Calculated properties

LDA run on CsRb3Cd2Sn2Te8 in P222 (remark: doubtful: it includes the strain energy of another functional's geometry) finished: excess enthalpy over a mechanical mixture of I-42m Rb2CdSnTe4 and I-42m Cs2CdSnTe4 = 2.228 meV per atom